DFT results

[DFT (PBE)] NbSiS (Immm), (011) surface: surface energy γ = 1.0 J/m^2
[DFT (r2SCAN)] trigonal Al2LaSi2(0001) surface (P-3m1): surface energy γ = 0.9 J/m^2
[DFT (r2SCAN)] tetragonal Pd2AcSi2(112) surface (I4/mmm): surface energy γ = 1.1 J/m^2
[r2SCAN+rVV10] rock-salt VC(100) surface: surface energy γ = 1.7 J/m^2 [lab value: VC (Fm-3m): mean surface energy 1.35 J/m²]
[r2SCAN+rVV10] cubic ordered Ba0.5Ca0.5(110) surface (Pm-3m): surface energy γ = 0.4 J/m^2
[DFT (r2SCAN)] CoRhO3 (Pna21), (110) surface, no spin (remark: may be polar): surface energy γ = 2.3 J/m^2
[DFT (PBE)] hexagonal PbRhY(11-21) surface (P-62m): surface energy γ = 0.9 J/m^2
[r2SCAN+rVV10] rhombohedral Th2AuN2H(0001) surface (R3m): surface energy γ = 0.4 J/m^2
[r2SCAN+rVV10] trigonal ThCeN3H(01-11) surface (P3m1) (remark: may be polar): surface energy γ = 1.0 J/m^2
[DFT (r2SCAN)] RaPtSi (P21/c), (100) surface: surface energy γ = 0.5 J/m^2
[DFT (PBE)] Heusler Cu2ZrAl (Fm-3m), (331) surface: surface energy γ = 1.8 J/m^2
[DFT (r2SCAN)] CaMo6S8 (R-3), (21-31) surface (remark: perhaps lowered by a distortion): surface energy γ = 0.6 J/m^2